DFT results

With HSE06, we obtain for the vacancy-vacancy pair (V_O–V_Si) in quartz (silicon(IV) oxide) (P3₂21) (charge +1, spin 1/2, about C1 symmetry, nucleus: O with 2 Si at 1.59 to 1.64 Å, 3.52 Å from the atom with the most spin) (remark: this charge is never the stable one) a ¹⁷O principal hyperfine coupling constant (smallest in magnitude) of 1.23 MHz, an intermediate-magnitude principal value of the ¹⁷O hyperfine tensor of 1.32 MHz, a principal component of A(¹⁷O) with the largest absolute value of -18.5 MHz and a core-polarisation term of the isotropic ¹⁷O HFCC of 5.19 MHz. With HSE06, we obtain for a N dopant on an O site in quartz-type germanium(IV) oxide (charge 0, spin 1/2, about C1 symmetry, nucleus: O with 2 Ge at 1.74 Å, 2.85 Å from the atom with the most spin) a ¹⁷O principal hyperfine coupling constant (smallest in magnitude) of -1.96 MHz, an intermediate-magnitude principal value of the ¹⁷O hyperfine tensor of -2.27 MHz, a principal component of A(¹⁷O) with the largest absolute value of -5.09 MHz and a core-polarisation term of the isotropic ¹⁷O HFCC of 0.27 MHz. Calculations on an Os dopant on a Ga site in indium gallium zinc oxide (InGaZnO₄) (P2/m) (Ga and Zn ordered in rows, charge +2, spin 1/2, about Cs symmetry, nucleus: O with 1 Os at 1.82 Å, 1 Ga at 2.01 Å and 1 Zn at 2.15 Å, 1.82 Å from the atom with the most spin, mean of 2 alike) with HSE06 yield a ¹⁷O principal hyperfine coupling constant (smallest in magnitude) of 8.95 MHz, an intermediate-magnitude principal value of the ¹⁷O hyperfine tensor of 10.3 MHz, a principal component of A(¹⁷O) with the largest absolute value of -48.8 MHz and a core-polarisation term of the isotropic ¹⁷O HFCC of 14.1 MHz. With HSE06, we obtain for the Mg-H pair (Mg_Hf–Hᵢ) in m-hafnium(IV) oxide (charge 0, spin 1/2, about C1 symmetry, nucleus: O with 1 H at 1.69 Å, 2 Hf at 2.06 to 2.10 Å and 1 Mg at 2.11 Å, 2.7 Å from the atom with the most spin) (remark: this charge is never the stable one) a ¹⁷O principal hyperfine coupling constant (smallest in magnitude) of -2.24 MHz, an intermediate-magnitude principal value of the ¹⁷O hyperfine tensor of -2.41 MHz, a principal component of A(¹⁷O) with the largest absolute value of -20.4 MHz and a core-polarisation term of the isotropic ¹⁷O HFCC of 4.86 MHz. With HSE06, we obtain for an As dopant on an O site in wurtzite zinc monoxide (charge 0, spin 1/2, about Cs symmetry, nucleus: O with 4 Zn at 1.97 to 1.98 Å, 3.21 Å from the atom with the most spin) a ¹⁷O principal hyperfine coupling constant (smallest in magnitude) of -19.5 MHz, an intermediate-magnitude principal value of the ¹⁷O hyperfine tensor of -19.6 MHz, a principal component of A(¹⁷O) with the largest absolute value of -47.8 MHz and a core-polarisation term of the isotropic ¹⁷O HFCC of 7.79 MHz. With HSE06, we obtain for the N-vacancy pair (N_O–V_O) in α-aluminum(III) oxide (R3̄c) (charge +2, spin 1/2, about C1 symmetry, nucleus: O with 4 Al at 1.83 to 2.03 Å, 2.78 Å from the atom with the most spin) a ¹⁷O principal hyperfine coupling constant (smallest in magnitude) of -3.97 MHz, an intermediate-magnitude principal value of the ¹⁷O hyperfine tensor of -4.01 MHz, a principal component of A(¹⁷O) with the largest absolute value of -20.0 MHz and a core-polarisation term of the isotropic ¹⁷O HFCC of 4.08 MHz. Calculations on a W dopant on a Ti site in rutile titanium(IV) oxide (charge +1, spin 1/2, about D2h symmetry, nucleus: O with 3 Ti at 1.94 to 1.99 Å, 3.49 Å from the atom with the most spin, mean of 4 alike) with HSE06 yield a ¹⁷O principal hyperfine coupling constant (smallest in magnitude) of -0.02 MHz, an intermediate-magnitude principal value of the ¹⁷O hyperfine tensor of -0.24 MHz, a principal component of A(¹⁷O) with the largest absolute value of -0.75 MHz and a core-polarisation term of the isotropic ¹⁷O HFCC of -0.14 MHz. Calculations on the N interstitial in c-diindium trioxide (charge +1, spin 1, about C1 symmetry, nucleus: O with 4 In at 2.17 to 2.23 Å, 2.72 Å from the atom with the most spin) with HSE06 yield a ¹⁷O principal hyperfine coupling constant (smallest in magnitude) of -1.00 MHz, an intermediate-magnitude principal value of the ¹⁷O hyperfine tensor of -2.22 MHz, a principal component of A(¹⁷O) with the largest absolute value of -8.83 MHz and a core-polarisation term of the isotropic ¹⁷O HFCC of 2.26 MHz. With HSE06, we obtain for the vacancy-vacancy pair (V_O–V_O) in monoclinic zirconium(IV) oxide (charge +1, spin 1/2, on the O site with 4 Zr at a mean 2.21 Å and the O site with 3 Zr at a mean 2.09 Å, about C1 symmetry, nucleus: O with 4 Zr at 2.12 to 2.34 Å, 4.43 Å from the atom with the most spin) a ¹⁷O principal hyperfine coupling constant (smallest in magnitude) of -2.79 MHz, an intermediate-magnitude principal value of the ¹⁷O hyperfine tensor of -3.15 MHz, a principal component of A(¹⁷O) with the largest absolute value of -15.4 MHz and a core-polarisation term of the isotropic ¹⁷O HFCC of 2.48 MHz. Calculations on Fe on Hf's site in HfZrO4 (Pc) (polar orthorhombic phase, Hf and Zr in alternate (001) planes, charge +2, spin 2, about C1 symmetry, nucleus: O with 1 Fe at 1.88 Å, 1 Hf at 2.16 Å and 1 Zr at 2.33 Å, 1.88 Å from the atom with the most spin) with HSE06 (remark: a lower, rearranged state exists; the ground state is unsure) yield a ¹⁷O principal hyperfine coupling constant (smallest in magnitude) of 1.02 MHz, an intermediate-magnitude principal value of the ¹⁷O hyperfine tensor of 4.28 MHz, a principal component of A(¹⁷O) with the largest absolute value of -54.4 MHz and a core-polarisation term of the isotropic ¹⁷O HFCC of 15.1 MHz. Calculations on the vacancy-H pair (V_Sr–Hᵢ) in tetragonal strontium titanium trioxide (I4/mcm) (charge 0, spin 1/2, about C1 symmetry, nucleus: O with 2 Ti at 2.06 to 2.09 Å and 2 Sr at 2.69 to 2.78 Å, with the most spin) with HSE06 (remark: this charge is never the stable one; some of the distortion may be the host's own) yield a ¹⁷O principal hyperfine coupling constant (smallest in magnitude) of 74.3 MHz, an intermediate-magnitude principal value of the ¹⁷O hyperfine tensor of 74.6 MHz, a principal component of A(¹⁷O) with the largest absolute value of -281 MHz and a core-polarisation term of the isotropic ¹⁷O HFCC of 102 MHz. Calculations on the N-H pair (N_O–Hᵢ) in hafnium(IV) silicate (HfSiO₄) (I4₁/amd) (charge -1, spin 1/2, about C1 symmetry, nucleus: O with 1 Si at 1.61 Å and 2 Hf at 2.18 Å, 2.18 Å from the atom with the most spin) with HSE06 (remark: this charge is never the stable one) yield a ¹⁷O principal hyperfine coupling constant (smallest in magnitude) of 5.06 MHz, an intermediate-magnitude principal value of the ¹⁷O hyperfine tensor of 8.96 MHz, a principal component of A(¹⁷O) with the largest absolute value of 9.37 MHz and a core-polarisation term of the isotropic ¹⁷O HFCC of 0.00 MHz. Calculations on a Mg dopant on a Ga site in β-gallium sesquioxide (C2/m) (charge 0, spin 1/2, on the Ga site with 6 O at a mean 2.00 Å, about C1 symmetry, nucleus: O with 2 Ga at 1.81 to 1.82 Å and 1 Mg at 1.98 Å, 2.86 Å from the atom with the most spin) with HSE06 yield a ¹⁷O principal hyperfine coupling constant (smallest in magnitude) of -0.19 MHz, an intermediate-magnitude principal value of the ¹⁷O hyperfine tensor of -0.35 MHz, a principal component of A(¹⁷O) with the largest absolute value of -17.8 MHz and a core-polarisation term of the isotropic ¹⁷O HFCC of 4.67 MHz. With HSE06, we obtain for N on O's site in rutile SnO2 (P42/mnm) (charge +3, spin 1, about C1 symmetry, nucleus: O with 1 N at 1.27 Å and 2 Sn at 2.30 to 2.31 Å, 1.27 Å from the atom with the most spin) (remark: this charge is never the stable one) a ¹⁷O principal hyperfine coupling constant (smallest in magnitude) of 20.2 MHz, an intermediate-magnitude principal value of the ¹⁷O hyperfine tensor of -20.8 MHz, a principal component of A(¹⁷O) with the largest absolute value of -61.7 MHz and a core-polarisation term of the isotropic ¹⁷O HFCC of 32.6 MHz. Calculations on a Fe dopant on a Si site in sinoite (disilicon dinitride oxide) (charge +1, spin 3/2, about C1 symmetry, nucleus: O with 1 Si at 1.64 Å and 1 Fe at 1.74 Å, 1.74 Å from the atom with the most spin) with HSE06 (remark: the ground state is unsure) yield a ¹⁷O principal hyperfine coupling constant (smallest in magnitude) of -9.68 MHz, an intermediate-magnitude principal value of the ¹⁷O hyperfine tensor of -16.5 MHz, a principal component of A(¹⁷O) with the largest absolute value of -29.7 MHz and a core-polarisation term of the isotropic ¹⁷O HFCC of 8.07 MHz.